{"formula": "NbWSi4", "sg": "C2/m", "xc": "PET-OMAD-S (machine-learned potential)", "cell volume per atom [A^3/atom]": 14}